Computed values

r2SCAN predicts that GaIn4Sb2As3 [Cm, #8] has an average nearest-neighbor distance around As (CN = 4) of 2.628 Å and an average nearest-neighbor distance around Sb (CN = 4) of 2.782 Å.
PBEsol gives GaIn5As3Sb3 [Pm, #6] an average nearest-neighbor distance around As (CN = 4) of 2.645 Å.
PBE predicts that Al2Ga2AsP3 [Fmm2, #42] has an average nearest-neighbor distance around As (CN = 4) of 2.463 Å.
PBEsol gives Ga2In2As3P [Fmm2, #42] an average nearest-neighbor distance around As (CN = 4) of 2.541 Å.
PBE+D3(BJ) gives ZnCdAsPS6 [P1, #1] an average nearest-neighbor distance around As (CN = 4) of 2.219 Å.
PBE predicts that Al3As2PO12 [C2, #5] has an average nearest-neighbor distance around As (CN = 4) of 1.705 Å and an average nearest-neighbor distance around P (CN = 4) of 1.540 Å.
r2SCAN predicts that Al5Ga3Sb7As [P1, #1] has an average nearest-neighbor distance around As (CN = 4) of 2.521 Å.
r2SCAN gives Al8In2P5As5 [Cm, #8] an average nearest-neighbor distance around As (CN = 4) of 2.485 Å.
PBEsol gives Cd2AsP3 [C2, #5] an average nearest-neighbor distance around As (CN = 4) of 2.523 Å and an average nearest-neighbor distance around P (CN = 4) of 2.420 Å.
PBEsol gives Al4As3P [Cm, #8] an average nearest-neighbor distance around As (CN = 4) of 2.451 Å and an average nearest-neighbor distance around P (CN = 4) of 2.395 Å.
PBEsol gives Ga2Al2As3P [Pm] an average nearest-neighbor distance around As (CN = 4) of 2.448 Å and an average nearest-neighbor distance around P (CN = 4) of 2.387 Å.
PBEsol predicts that GaAlAs2 [Cm, #8] has an average nearest-neighbor distance around As (CN = 4) of 2.456 Å.
PBE gives Rb2Cd8As5P [Pm] an average nearest-neighbor distance around As (CN = 4) of 2.763 Å and an average nearest-neighbor distance around P (CN = 4) of 2.622 Å.
PBEsol gives In3Ga3As2PSb3 [Pm] an average nearest-neighbor distance around As (CN = 4) of 2.583 Å and an average nearest-neighbor distance around P (CN = 4) of 2.501 Å.
PBE predicts that Al2Ga4As3NP2 [C2, #5] has an average nearest-neighbor distance around As (CN = 4) of 2.464 Å and an average nearest-neighbor distance around N (CN = 4) of 2.036 Å.
PBEsol predicts that InGa5P3As3 [Pm] has an average nearest-neighbor distance around As (CN = 4) of 2.463 Å.
PBE predicts that Mn2AsPO8 [Amm2, #38] has an average nearest-neighbor distance around As (CN = 4) of 1.722 Å.
PBEsol gives Ga3InAs2Sb2 [Cm, #8] an average nearest-neighbor distance around As (CN = 4) of 2.538 Å.
PBEsol predicts that AlGaAsP [I2_12_12_1, #24] has an average nearest-neighbor distance around As (CN = 4) of 2.449 Å.
r2SCAN predicts that Al12P9SbAs2 [Cm] has an average nearest-neighbor distance around As (CN = 4) of 2.422 Å and an average nearest-neighbor distance around Sb (CN = 4) of 2.584 Å.
PBE predicts that GaAl3PSbAs2 [Amm2] has an average nearest-neighbor distance around As (CN = 4) of 2.500 Å.
PBEsol gives AlGa2As3 [Cm, #8] an average nearest-neighbor distance around As (CN = 4) of 2.455 Å.
PBE gives Al2Ga4P3SbAs2 [Cm, #8] an average nearest-neighbor distance around As (CN = 4) of 2.483 Å and an average nearest-neighbor distance around Sb (CN = 4) of 2.604 Å.
PBEsol gives NaH4AsO5 [P2_1/m, #11] an average nearest-neighbor distance around As (CN = 4) of 1.718 Å.